First-principles data

palmierite-type strontium orthovanadate was studied in GGA-PBEsol (remark: doubtful), where its hole mass (harmonic mean over directions) equals 2.016 m_e.
InCrGaF6 (space group C2, no. 5) was studied in HISS (remark: doubtful), where its hole mass (harmonic mean over directions) equals 5.338 m_e.
Within LDA, BaCrO4 (space group I41/a) (at 10 GPa) is found to have a hole mass (harmonic mean over directions) of 1.976 m_e.
Within GGA-PBEsol, BaGa2Te4 (space group Cccm, no. 66) is found to have a hole mass (harmonic mean over directions) of 0.281 m_e.